Computed values

strained cells' stresses (r2SCAN) predicts that CaMgGe2O6 (C2/c) has a longitudinal elastic constant supplied to AMSET of 184 GPa. strained cells' stresses (r2SCAN) gives Ag2BeGeSe4 (I-4, #82) a longitudinal elastic constant supplied to AMSET of 84 GPa.